DFT results

an O vacancy with added H near the interface of amorphous Al2O3 on amorphous In3GaZn2O8, 1.3 Å into the amorphous Al2O3 from interface 1; TASK (remark: one site in one model; the passivant doesn't stay bonded at the defect; includes a wider rearrangement of the stack; its depth differs with its charge; the same calculation in HSE06 missed its lab check); +3/+1 CTL referenced to the VBM of amorphous In3GaZn2O8: 1.98 eV
W on In's site with added H near the interface of amorphous HfO2 on amorphous In3GaZn2O8, 1.3 Å into the amorphous In3GaZn2O8 from interface 1; HISS (remark: one site in one model; one charge is only metastable; the glass itself may hold the carrier; includes a wider rearrangement of the stack; its depth differs with its charge; the same calculation in HSE06 missed its lab check); +3/+2 CTL referenced to the VBM of amorphous In3GaZn2O8: 3.87 eV; +3/+1 CTL referenced to the VBM of amorphous In3GaZn2O8: 3.24 eV